{"formula": "single gas-phase pair of neutral He atoms", "case": "lowest state found, referenced to the free atoms", "xc": "scalar-relativistic ωB97M-V", "remark": "the same calculation in r2SCAN missed its lab check on noble gases' repulsion below 80 eV", "interaction potential at an internuclear distance of 2 Å [eV]": 0.051, "interaction potential at an internuclear distance of 2.2 Å [eV]": 0.019}
{"formula": "[LaF₄(OH)]²⁻ in aqueous solution", "case": "trigonal bipyramidal, S = 0", "xc": "B3LYP-D4/C-PCM with no outer waters", "min. bond length (La-F) [Å]": 2.343, "maximum bond length r_max(La–F) [Å]": 2.379, "La–OH bond length [Å]": 2.416}